Formula; Case; Theory; Remark; Stable charge with the Fermi level at the VBM of amorphous InGa3Zn2O8 [e]; Stable charge with the Fermi level at the CBM of amorphous InGa3Zn2O8 [e]
V_O with 2 added H near the a-Al2O3/a-InGa3Zn2O8 interface; 1.1 Å into the amorphous InGa3Zn2O8 from interface 1; r2SCAN meta-GGA; "one site in one model; shallow levels aren't counted; the passivant doesn't stay bonded at the defect; includes a wider rearrangement of the stack"; 4; 2